AlMe2(OiPr) adsorbed on fluorinated monoclinic HfO2(001), with 7.6 bridging F per nm² (coverage 0.95 per nm², intact) was studied in ωB97M-V//r²SCAN+rVV10 (remark: not checked against measurements; one of several forms of this termination; counts from the monomer, though the vapour can be largely dimers; the surface is metastable, as it has a lower form), where its adsorption energy E_ads (negative = exothermic) equals -3.03 eV.
Within RPBE-D3//r²SCAN+rVV10, MeCHO adsorbed on α-cristobalite SiO2(101) with 4.9 single silanols per nm² (not dissociated, surface concentration 0.61E14 cm-2) (remark: the same calculation in r2SCAN+rVV10 missed its lab check; at best metastable, as a reacted form is lower in r2SCAN+rVV10) is found to have an adsorption energy E_ads (negative = exothermic) of -0.59 eV.
Within vdW-DF2, benzotriazole adsorbed on TiN(111), with a full layer of O in the places of the next N (not dissociated, surface concentration 1.08E14 cm-2) (remark: not checked against measurements; an idealized termination; a bond of the surface opens) is found to have an adsorption energy E_ads (negative = exothermic) of -1.32 eV.
Within RPBE-D3//r²SCAN+rVV10, ClF3 on 4H-polytype SiC(0001) whose top Si atoms each carry one OH (not dissociated, surface concentration 1.02E14 cm-2) (remark: not checked against measurements; an idealized termination) is found to have an adsorption energy E_ads (negative = exothermic) of -0.35 eV.
CH4 adsorbed on Si(100)-(2×1), with one OH and one H on each dimer, and every OH on the same side of the row (coverage 0.85 per nm², intact) was studied in RPA@PBEsol//r²SCAN+rVV10 (remark: not checked against measurements), where its adsorption energy E_ads (negative = exothermic) equals -0.09 eV.
InMe3 adsorbed on fluorinated bixbyite In2O3(111), with 3.4 bridging F per nm² (coverage 0.56 per nm², intact) was studied in RPBE-D3//r²SCAN+rVV10 (remark: not checked against measurements; partly dissociated, with a bond stretched by over 18%; at best metastable, as a reacted form is lower in r2SCAN+rVV10; a bond of the surface opens), where its adsorption energy E_ads (negative = exothermic) equals -0.91 eV.
Within HSE06-D3//r²SCAN+rVV10, Ru(EtCp)2 adsorbed on hydroxylated α-Al2O3(0001), with 15.3 bridging OH per nm² (not dissociated, surface concentration 0.73E14 cm-2) (remark: not checked against measurements) is found to have an adsorption energy E_ads (negative = exothermic) of -1.15 eV.
Al(EtCp) adsorbed on Al-terminated RuAl(100) was studied in rev-vdW-DF2 (remark: this method missed its lab check), where its E_ads (negative if bound) equals -0.99 eV and its energy of formation from Al(s), CH4(g) and H2(g) equals 6.86 eV.